Simulation summary

DFT (PBEsol) predicts that MgMn<sub>2</sub>P<sub>2</sub> in P-3m1 (remark: without LO-TO splitting) has a highest-frequency Γ mode without LO–TO splitting of 443 cm-1. DFT (PBEsol) predicts that Fe6ZnGe in P4/mmm has a total magnetic moment per atom of 1.72 μ_B/atom. GFN1-xTB (tight binding) predicts that rhombohedral graphite (C) in R-3m (-3.6% biaxial strain in the (0001) plane) has a calculated band gap of 0.00 eV. Experiment gives unstrained C (phase not stated) a band gap of 5.2 eV. SG4 gives ordered Hf<sub>2</sub>Ge<sub>0.5</sub>Si<sub>0.5</sub> in I422 an electronic DOS in a window of about ±0.4 eV centered on the Fermi energy of 0.474 states/eV per atom. Stillinger-Weber (force field) predicts that ordered CdS<sub>0.4</sub>Te<sub>0.6</sub> in Imm2 (remark: without LO-TO splitting) has a highest-frequency Γ mode without LO–TO splitting of 353 cm-1. DFT (r2SCAN) gives ordered MgSnSe<sub>1.5</sub>Te<sub>0.5</sub> in Cm (biaxially strained by -2% in the (100) plane) a lowest zone-centre optic mode frequency (negative when imaginary) of 50.38 cm-1. DFT (LDA) predicts that ordered Hf<sub>0.25</sub>Ti<sub>0.25</sub>Zr<sub>0.5</sub>S<sub>1.5</sub>Se<sub>0.5</sub> in Cm has a m<sub>h</sub>* (harmonic average over directions) of 0.252 mₑ. evGW@r2SCAN predicts that K2CaI2Br2 in Cm has a calculated band gap of 6.54 eV.